PdRb₂H₆ [Fm3̄m], neutral H self-interstitial, 36 atoms/cell | DFT (PBEsol) | calculated maximum bandgap in the neighbourhood of the Fermi energy: 1.704 eV | calculated HOMO-LUMO energy gap ΔEHL: 0.309 eV
Zn₂Ni₃Ti [P3̄m1], Ni-site Co (next to 1 Ti and 7 Zn), doped with 16.7% cobalt | MN15-L | density of states within about 0.4 eV of the Fermi energy: 0.668 states/eV per atom
ReW₃S₄Se₄ [Pmm2], neutral antisite Se on the W sublattice (site 1 of 3), 24 atoms/cell | rVV10 | density of states within about 0.4 eV of the Fermi energy: 0.443 states/eV per atom | net magnetic moment of the simulation cell (spin only): 0.000 μB | maximum local spin moment: 0.000 μB
Ca₂Cs₄Cl₄I₃Br [Amm2] | revTPSS | calculated band gap: 4.72 eV
NiLaCa₂Ba [P4/mmm], neutral Ba vacancy, 30-atom cell, chemical potentials of the pure elements | r²SCAN+rVV10 | formation enthalpy: 1.07 eV
AgFeS2O8 [C2/m] | DFT (PBEsol) (remark: not the ground state) | maximum local spin moment: 3.890 μB
PtPd₃La₄Si₄ [C2] | DFT (r2SCAN) | density of states within about 0.4 eV of the Fermi energy: 0.597 states/eV per atom | enthalpy of mixing ΔH_mix from the I41md end members LaPdSi and LaPtSi: -1.867 meV per atom
CaMn2Bi2 [P-3m1], neutral Bi vacancy, 30-atom cell | rMS-RPBEl | net magnetic moment of the simulation cell (spin only): 1 μB | maximum local spin moment: 4.321 μB